{"formula": "orthorhombic La4CoSn8", "sg": "Pmm2, No. 25", "xc": "r2SCAN meta-GGA", "net moment [μB/atom]": 0.00}
{"formula": "tetragonal Mn2Ni", "sg": "I41/amd, No. 141", "xc": "r2SCAN meta-GGA", "net moment [μB/atom]": 0.00}
{"formula": "monoclinic Fr6At2Br3", "sg": "C2/m, No. 12", "xc": "r2SCAN+rVV10", "net moment [μB/atom]": 0.07}
{"formula": "TiTa", "sg": "P4/nmm", "xc": "r2SCAN meta-GGA", "net moment [μB/atom]": 0.00}
{"formula": "NiGaTeO6", "sg": "P-31c", "xc": "r2SCAN+U", "net moment [μB/atom]": 0.00}
{"formula": "hexagonal La3In", "sg": "P63/mmc, No. 194", "xc": "r2SCAN meta-GGA", "net moment [μB/atom]": 0.17}
{"formula": "monoclinic NbV3W", "sg": "C2/m, No. 12", "xc": "r2SCAN meta-GGA", "net moment [μB/atom]": 0.04}
{"formula": "orthorhombic Pb2Cu3O2(NO3)2(SeO3)2", "sg": "Cmc21, No. 36", "xc": "r2SCAN+U+rVV10", "net moment [μB/atom]": 0.13}
{"formula": "Ba6Bi2AsSe", "sg": "P21/c", "xc": "r2SCAN+rVV10", "net moment [μB/atom]": 0.10}
{"formula": "Ag2O(SeO4)", "sg": "Pnnm", "xc": "r2SCAN meta-GGA", "net moment [μB/atom]": 0.00}
{"formula": "monoclinic La4Mg5Co2", "sg": "P2/m, No. 10", "xc": "r2SCAN meta-GGA", "net moment [μB/atom]": 0.00}
{"formula": "KCoBr2F", "sg": "P21/m", "xc": "r2SCAN+U+rVV10", "net moment [μB/atom]": 0.00}
{"formula": "orthorhombic Mn(HF2)2", "sg": "Fddd, No. 70", "xc": "r2SCAN+U", "net moment [μB/atom]": 0.00}
{"formula": "tetragonal ZrTi3Mn2", "sg": "P4/mmm, No. 123", "xc": "r2SCAN meta-GGA", "net moment [μB/atom]": 0.07}
{"formula": "triclinic Rb4CuSi2O7", "sg": "P-1, No. 2", "xc": "r2SCAN meta-GGA", "net moment [μB/atom]": 0.00}
{"formula": "Gd2(C3H2O6)3·6H2O", "sg": "R32", "xc": "r2SCAN+rVV10", "net moment [μB/atom]": 0.26}
{"formula": "monoclinic RbTl2PuF6", "sg": "P21/c, No. 14", "xc": "r2SCAN+U", "net moment [μB/atom]": 0.50}
{"formula": "tetragonal Ti5FeIr4", "sg": "P4/mmm, No. 123", "xc": "r2SCAN meta-GGA", "net moment [μB/atom]": 0.06}
{"formula": "trigonal Tl2AgGdI6", "sg": "P-3, No. 147", "xc": "r2SCAN+rVV10", "net moment [μB/atom]": 0.70}
{"formula": "orthorhombic SrY8", "sg": "Fmmm, No. 69", "xc": "r2SCAN meta-GGA", "net moment [μB/atom]": 0.10}
{"formula": "orthorhombic Mn3Co2RuAs3", "sg": "Amm2, No. 38", "xc": "r2SCAN meta-GGA", "net moment [μB/atom]": 1.40}
{"formula": "NpCu2Ge2", "sg": "I4/mmm", "xc": "r2SCAN meta-GGA", "net moment [μB/atom]": 0.00}
{"formula": "monoclinic Ca2NiIrO6", "sg": "C2/m, No. 12", "xc": "r2SCAN+U", "net moment [μB/atom]": 0.00}
{"formula": "hexagonal VMnB4", "sg": "P6/mmm, No. 191", "xc": "r2SCAN meta-GGA", "net moment [μB/atom]": 0.36}
{"formula": "monoclinic C4H6NiO6", "sg": "P21/c, No. 14", "xc": "r2SCAN+U+rVV10", "net moment [μB/atom]": 0.00}
{"formula": "monoclinic RbNaNpCl5", "sg": "C2/c, No. 15", "xc": "r2SCAN+rVV10", "net moment [μB/atom]": 0.50}
{"formula": "orthorhombic FeV16O41", "sg": "Pmm2, No. 25", "xc": "r2SCAN+U+rVV10", "net moment [μB/atom]": 0.00}
{"formula": "monoclinic ZnNiGe2O6", "sg": "C2/c, No. 15", "xc": "r2SCAN+U", "net moment [μB/atom]": 0.00}
{"formula": "hexagonal MnNb3S6", "sg": "P6322, No. 182", "xc": "r2SCAN meta-GGA", "net moment [μB/atom]": 0.43}
{"formula": "monoclinic Tl3PuCl6", "sg": "P21/c, No. 14", "xc": "r2SCAN+U", "net moment [μB/atom]": 0.50}
{"formula": "orthorhombic Fe5PdPt6", "sg": "Cmmm, No. 65", "xc": "r2SCAN meta-GGA", "net moment [μB/atom]": 1.60}
{"formula": "triclinic SrZnMn(PO4)2", "sg": "P-1, No. 2", "xc": "r2SCAN+U", "net moment [μB/atom]": 0.00}